Computed values

Within a photovoltaic cell's simulation (drift-diffusion, with G0W0's gap and AMSET on r2SCAN's bands), beta-Ga2Se3 (space group Cc) (light: 405, lifetime: 1, gap: G0W0, bands: semilocal) is found to have a cell efficiency under the laser at 405 nm of 56.1 %, an open-circuit voltage under the laser at 405 nm of 1.96 V, a short-circuit current per watt under the laser at 405 nm of 324 mA/W and a fill factor under the laser at 405 nm of 88 %.
Within a photovoltaic cell's simulation (drift-diffusion from r2SCAN+rVV10 and HSE06, with an input set by hand), AsNaS4Sr (space group Ama2) (light: 405, lifetime: 1, gap: HSE06, bands: semilocal, shift: -0.33) (remark: with an input set by hand) is found to have a cell efficiency under the laser at 405 nm of 31.0 %, an open-circuit voltage under the laser at 405 nm of 1.87 V, a short-circuit current per watt under the laser at 405 nm of 249 mA/W and a fill factor under the laser at 405 nm of 67 %.